tetragonal La2Lu4CuAg (space group I4mm) was studied in r²SCAN, where its energy of formation equals -0.06 eV per atom. monoclinic C2Si3 (space group Cm) was studied in GGA-PBEsol, where its energy of formation equals 0.45 eV per atom. Within HSE, cubic MnRhPtSn (space group F-43m) is found to have an energy of formation of -0.70 eV per atom. rhombohedral Ag3TeF (space group R3) was studied in GGA-PBEsol, where its energy of formation equals -0.38 eV per atom. monoclinic WTlOIBr3 (space group Cm) was studied in optB86b-vdW (remark: doubtful: it includes the strain energy of another functional's geometry), where its energy of formation equals -1.12 eV per atom. Within r²SCAN, monoclinic Ag3In3Te5Se (space group Cm) is found to have an energy of formation of -0.29 eV per atom. rhombohedral AgI3 (space group R-3m) was studied in PET-MAD-S 1.6 (machine-learned potential), where its energy of formation equals -0.31 eV per atom. Within SCAN, tetragonal SrZnPt2Sn (space group I-4m2) is found to have an energy of formation of -0.86 eV per atom. Within RPA@r2SCAN, hexagonal ScHfTi4 (space group P-6) is found to have an energy of formation of 0.04 eV per atom. Within RPA@r2SCAN, monoclinic B4AsP3 (space group Cm) is found to have an energy of formation of -0.40 eV per atom. Within r²SCAN, monoclinic NbNi4Ga (space group C2/m) is found to have an energy of formation of -0.25 eV per atom. monoclinic Cd2Sn2AsSb3 (space group C2) was studied in HSE, where its energy of formation equals -0.11 eV per atom.